{"compound": "bare Ru(0001) against SiOCH (modelled by methylated amorphous SiO₂ with 2.8 Si-CH₃ and 1.4 OH per nm²)", "system": "initial uptake of (ethylcyclopentadienyl)(pyrrolyl)ruthenium after the inhibitor bis(dimethylamino)dimethylsilane (100 Pa; a full layer wherever it stays), at 10 Pa precursor", "method": "transition-state theory on optB88-vdW//r²SCAN+rVV10 (no better than guessing on published processes)", "remark": "r2SCAN+rVV10 missed its lab check on sticking probabilities; first steps on ideal surfaces, not a film's selectivity; one patch of a glass that a learned potential made; the slab may have a lower form; this approach missed its lab check on selectivity; uptake on Ru(0001) may be too high; uptake on SiOCH is rough", "log10 of the uptake rate on Ru(0001) over that on SiOCH (150 °C)": -0.6, "log10 of the uptake rate on Ru(0001) over that on SiOCH (250 °C)": -1.5, "log10 of the uptake rate on Ru(0001) over that on SiOCH (350 °C)": -1.8}